B8 AlAs, chlorine atom occupying an arsenic lattice site (Cl<sub>As</sub>), 1 out of 18 by SOGGA (remark: doubtful: it includes the strain energy of another functional's geometry) → energy of substitution -0.83 eV